{"compound": "CsAuTe", "space_group": "Cmcm", "method": "HSE06 hybrid DFT", "ΔEf [eV per atom]": -0.8}
{"compound": "GeSeS", "space_group": "Pc", "system": "1 + 1 superlattice", "method": "HSE06+D3", "density ρ [g/cm3]": 3.655, "average nearest-neighbor distance ⟨dNN⟩ [angstrom]": 2.267, "cell length c [angstrom]": 6.215, "S–neighbour distance averaged over the 2 closest atoms [angstrom]": 2.228, "Se–neighbour distance averaged over the 2 closest atoms [angstrom]": 2.355, "experiment": "GeSeS (α): density 4 g/cm³"}